* trigonal SrCa2Te3 (P-3m1): GAM min. optical phonon freq. at Γ (imag. as negative) 57.60 cm-1, average electronic part of the relative permittivity 6.107, n_avg (long-wavelength limit, mean over directions) 2.471, signed birefringence (n_ε − n_ω) 0.003